Calculated properties

formula & case & functional & remark & energy of the crystal that it was cut from relative to the bulk monoclinic (P21/c) phase [meV per cation] \\
\hline
slab model of the orthorhombic Pca21 ZrO2 (011) surface (free-standing, 8 cation layers) & polar axis c, with 2 × (F⁻ added on the positive face and O replaced by F on the negative face) per 38 Å² cell & LDA on r²SCAN+rVV10 geometries & not checked against measurements & 40.1 \\
a free-standing (101) film of 7 cation layers cut from polar orthorhombic (Pca21) HfO2 & polar axis c, bare & LDA on r²SCAN+rVV10 geometries & not checked against measurements & 48.6 \\